Computed values

[r2SCAN ΔSCF] TiN(001)/a-HfO₂/TiN(001) stack with 5.2 extra O atoms per nm², O atom (bonded to 3 Hf at 2.08 to 2.21 Å; 2.0 Å from the defect's centre; 5.0 Å into the amorphous HfO2 from the electrode's outer plane) at an O vacancy (4.2 Å into the amorphous HfO2 from the electrode's outer plane) in a stack (remark: atoms' shifts narrowly missed their lab check; one small model of the interface; the stack has a lower, rebuilt form; includes a wider rearrangement of the stack): EB(O 1s, with defect) − EB(O 1s, same atom without defect) = -0.11 eV
[LAK ΔSCF on r2SCAN geometries] amorphous InGaZnO_x (In/Ga/Zn molar ratio 3/2/1), O atom (neighbours Ga at 1.97 Å (which has 5 O), Zn at 2.01 Å (4 O), In at 2.06 Å (5 O), In at 2.27 Å (6 O); 3.12 Å from the defect) at interstitial H (charge -1; as H on metal; nearest metals Ga at 1.8 Å, In at 2.0 Å, Zn at 2.4 Å, In at 2.5 Å and Ga at 2.8 Å) (remark: not checked against measurements; a learned potential made the glass; usually not the lowest form at this charge; includes a lasting rearrangement of the glass; without the cell's charged background, about 0.2 eV higher per unit of positive charge): EB(O 1s) − ⟨EB(O 1s, defect-free film)⟩ = 0.77 eV
[HSE06 ΔSCF on r2SCAN geometries] amorphous InGaZnO_x (In/Ga/Zn molar ratio 4/2/3), O atom (neighbours Zn at 1.92 Å (which has 3 O), Ga at 2.10 Å (5 O), In at 2.10 Å (5 O), In at 2.58 Å (6 O); 3.3 Å from the defect) at an O vacancy (charge 0; the missing O was bonded to 1 In, 1 Ga and 1 Zn; nearest metals Ga at 1.5 Å, In at 1.7 Å, Zn at 2.3 Å, In at 3.2 Å and Zn at 3.4 Å) (remark: not checked against measurements; a learned potential made the glass): EB(O 1s) − ⟨EB(O 1s, defect-free film)⟩ = -0.11 eV
[PBEsol ΔSCF on HSE06 geometries] HfO₂/SiO₂ doped with Al on (001)-oriented Si, O atom (bonded to 3 Hf at 2.00 to 2.08 Å; 1.0 Å into the amorphous HfO2 from the SiO2/HfO2 interface nearest the channel's lower face) in a stack (remark: atoms' shifts narrowly missed their lab check; one small model of the interface; a final state kept from drawing electrons into an empty level; includes this model's interface dipole): shift in oxygen 1s binding energy from the average for atoms inside the amorphous SiO₂ layer atop the channel = -1.02 eV, O 1s initial-state shift with respect to the average binding energy in the interior of the amorphous SiO₂ on top of the channel = 0.19 eV, core-hole screening component of the oxygen 1s XPS shift from the mean peak position inside the amorphous SiO₂ covering the channel's top face = -1.21 eV